Relaxed structures from a DFT study of the aqueous cleavage of the Al-O bond of AlF2(H2O)-OAl(OH)2(H2O) (a cluster model of Al2O3) by H3PO4; 3 further explicit waters

They can include metastable forms and fragments. Learned potentials proposed many of the starting structures.

An intermediate (2 Al, 2 F, 15 H, 12 O and 1 P atoms, singlet), relaxed in B3LYP-D4 in a continuum of water:
32
pbc="F F F"
O -2.746 -0.084 -0.356
Al -2.091 0.141 1.332
O -3.385 -0.013 2.466
O -1.309 1.721 1.413
O -0.764 -1.035 1.552
Al 1.102 -0.915 1.05
O 1.144 0.85 1.941
F 2.818 -0.71 0.593
F 1.496 -1.797 2.525
O 0.509 -0.098 -0.501
P 0.198 0.033 -1.977
O -1.234 -0.313 -2.311
O 0.549 1.513 -2.412
O 1.143 -0.864 -2.852
O 1.014 -2.676 0.107
O -0.599 3.177 -0.77
O 3.542 -0.989 -1.912
H -2.132 -0.201 -1.213
H -3.94 -0.804 2.464
H -1.693 2.373 2.017
H -0.891 2.635 0.01
H 1.86 1.432 1.64
H 0.287 1.35 1.804
H -1.413 3.551 -1.141
H 3.345 -0.858 -0.948
H 0.256 -2.844 -0.478
H 4.096 -0.237 -2.17
H 1.087 -3.451 0.688
H -3.594 -0.533 -0.496
H 0.108 2.203 -1.812
H 2.114 -0.895 -2.535
H -0.878 -1.663 2.281

The products' complex (2 Al, 2 F, 15 H, 12 O and 1 P atoms, singlet), relaxed in B3LYP-D4 in a continuum of water:
32
pbc="F F F"
O 1.58 -2.547 -0.107
Al -2.234 1.603 -0.511
O 0.023 0.029 -3.335
O -2.355 1.01 1.141
O -0.891 2.708 -0.813
Al 0.321 -1.673 1.153
O -0.891 -0.735 2.337
F -0.943 -1.862 -0.104
F -0.002 -3.204 1.941
O 2.102 -0.368 -1.592
P 1.878 0.566 -0.427
O 0.863 0.011 0.569
O 3.262 0.846 0.329
O 1.488 2.009 -0.839
O -1.735 0.112 -1.433
O -3.686 2.315 -1.148
O 1.826 -1.504 2.467
H 2.386 -2.932 0.273
H 0.839 -0.131 -2.796
H 3.771 0.041 0.529
H -1.48 -1.311 2.849
H 0.466 2.292 -0.817
H -1.482 -0.032 1.885
H -1.452 -0.694 -0.893
H 2.145 -0.613 2.683
H -4.532 1.887 -0.963
H -3.003 1.418 1.731
H -1.091 0.161 -2.217
H 0.182 0.869 -3.794
H 1.875 -1.918 -0.821
H 1.752 -1.992 3.303
H -0.98 3.642 -0.578

The reactants' complex (2 Al, 2 F, 15 H, 12 O and 1 P atoms, singlet), relaxed in B3LYP-D4 in a continuum of water:
32
pbc="F F F"
O 1.02 -2.326 -2.888
Al 0.368 -1.199 -1.715
O -1.124 -0.145 -2.094
O 1.478 0.177 -2.534
O 1.019 -0.761 -0.077
Al 1.66 0.774 0.882
O 0.11 1.841 0.427
F 2.474 1.424 -0.583
F 3.07 -0.034 1.54
O -2.142 0.67 0.037
P -2.606 -0.294 1.153
O -4.187 -0.017 1.397
O -1.877 0.002 2.454
O -2.569 -1.745 0.706
O -0.778 -2.495 -0.883
O 0.646 0.253 2.435
O 2.256 2.407 1.899
H 0.724 -3.245 -2.871
H -0.962 0.642 -2.639
H 1.961 0.751 -1.867
H 2.134 -0.154 -3.168
H -0.798 1.39 0.309
H 0.234 2.417 -0.343
H 3.217 2.505 1.996
H 0.807 -1.452 0.568
H -1.638 0.176 -1.236
H -1.162 -3.182 -1.449
H -1.524 -2.185 -0.223
H -4.37 0.865 1.76
H -0.381 0.141 2.432
H 1.022 -0.473 2.956
H 1.919 3.275 1.621
